Sc2YS3 [P-3m1, trigonal] by r2SCAN meta-GGA => lattice parameter along the a axis 3.762 Å, lattice parameter c 9.229 Å, mass density 4.037 g/cm^3, mean NN distance 2.640 Å, d_min(S–first shell) 2.618 Å, longest center-to-vertex distance in the S coordination polyhedron 2.740 Å
ZnSnPbSe3 [P3m1, trigonal] by HSE06 hybrid DFT => calculated lowest direct band-gap energy E_dir 1.710 eV
HgCd4S3Te2 [Cm, monoclinic] by DFT-LDA (remark: doubtful: the gap is so narrow that the bands may be crossed or inverted) => calculated lowest direct band-gap energy E_dir 0.057 eV
In4SbAs3Ge4S4 [R3m, rhombohedral] by HSE06 hybrid DFT (remark: doubtful: it includes the strain energy of another functional's geometry) => ΔEf -0.2 eV per atom
rutile VO2 [P4_2/mnm, tetragonal], spins parallel by HSE06 hybrid DFT => maximum local spin moment 1.023 μ_B
Al3CuPtRh [Pmm2, orthorhombic] by PBEsol+DMFT => maximum PM-phase persistent d-shell moment 0.098 μ_B, maximum equal-time d-shell moment 1.153 μ_B, quasiparticle mass renormalization 1.097
Pt2SnS3Se3 [P3m1, trigonal] by EV93 (remark: doubtful) => electron effective mass 0.53 m_0
NbOI2 [C2/m, monoclinic] by DFT-LDA (remark: doubtful) => reciprocal of the direction-averaged inverse hole effective mass 1.566 m_0
Mo15Ta [Pm-3m, cubic], +0.5% biaxial strain in the (001) plane by HSE12 => calculated energy band gap 0.0 eV
CrTiC [R3m, rhombohedral] by SevenNet-l3i5 (machine-learned potential) => K0 153 GPa
CuV2 [Fmmm, orthorhombic] by MACE-MPA-0 (machine-learned potential) => shear modulus (VRH average) 62.83 GPa, isotropic Young's modulus in the Voigt–Reuss–Hill (VRH) scheme 165.1 GPa, Poisson's ratio νH in the Hill approximation 0.314, polycrystalline longitudinal sound velocity 5.696 km s⁻¹, aggregate shear-wave velocity VS 2.966 km s⁻¹, ΘD (elastic) 422.2 K
In4P [P-3m1, trigonal] by r2SCAN meta-GGA => V/N 25 Å³ per atom
ZrPbN2 [R-3m, rhombohedral] by r2SCAN meta-GGA (remark: without LO-TO splitting) => maximum zone-center phonon frequency (no LO-TO splitting) 557 cm^-1
CuNiCo4 [P3m1, trigonal] by r2SCAN meta-GGA => DOS within ~0.2 eV of EF 0.750 states/eV per atom, spin polarization near the Fermi level -64.31 %, maximum local spin moment 1.908 μ_B
CuPtNi2Al2 [Amm2], +0.8% uniaxial strain along [001] by r²SCAN+rVV10 => V/N 12 Å³ per atom
ZnSr4O5 [I4/m, tetragonal] by rigid-ion Morse (force field) (remark: without LO-TO splitting) => maximum zone-center phonon frequency (no LO-TO splitting) 495 cm^-1